First-principles data

compound & symmetry & case & method & RMS atomic displacement from lattice sites [Å] & largest principal strain against the perfect crystal at equal volume (in any cell, uncertain by up to 2 points) [%] \\
\hline
TaC & Fm-3m & randomly placed S atoms on C sites, 2.9 per 100 lattice sites, or 6% of the C sites & DFT-PBEsol & 0.10 & 0.1 \\
Al3Zr & I4/mmm & randomly placed Al vacancies, D023 structure, 5.8 per 100 lattice sites, or 8% of the Al sites & DFT-PBEsol & 0.06 & 0.9 \\